Calculated properties

formula, space group, method, volume per atom [Å³/atom]
CrRuCl6, R-3, r2SCAN+U, 23.3
Fr4TlIBr4, R3m, r2SCAN+rVV10, 40.5